Computed values

compound  symmetry  theory  result  measured
Zn8BN  P3m1  PBEsol  crystallographic density D_x 6.63 g/cm^3; total DOS at the Fermi energy 0.15 per eV per atom  -
orthorhombic barium diiodide  Pnma  r²SCAN+rVV10  crystallographic density D_x 5.19 g/cm^3; formation energy with respect to competing phases -306 meV atom⁻¹; E_coh 3.81 eV atom⁻¹  density 5.15 g/cm³ (printed as specific gravity), cohesive energy 3.55 eV per atom (heats of formation)
Y3Ni2Ge3  Cmcm  r2SCAN  crystallographic density D_x 6.58 g/cm^3; formation energy with respect to competing phases -8 meV atom⁻¹; E_coh 5.04 eV atom⁻¹; total DOS at the Fermi energy 0.30 per eV per atom  -
CsBiS2  R-3m  r²SCAN+rVV10  crystallographic density D_x 5.60 g/cm^3; formation energy with respect to competing phases -27 meV atom⁻¹; E_coh 3.30 eV atom⁻¹  -
CaAl2Si2  P-3m1  r2SCAN  crystallographic density D_x 2.38 g/cm^3; formation energy with respect to competing phases -68 meV atom⁻¹; E_coh 4.08 eV atom⁻¹; total DOS at the Fermi energy 0.09 per eV per atom  -
NaTaKr2Cl6  Fm-3m  r²SCAN+rVV10  crystallographic density D_x 3.45 g/cm^3; E_coh 3.15 eV atom⁻¹  -
InNbOF4  C2  r²SCAN+rVV10  crystallographic density D_x 4.55 g/cm^3; E_coh 5.13 eV atom⁻¹  -
PbFCl-type CaBrF  P4/nmm  r²SCAN+rVV10  crystallographic density D_x 3.89 g/cm^3; formation energy with respect to competing phases -42 meV atom⁻¹; E_coh 4.86 eV atom⁻¹  -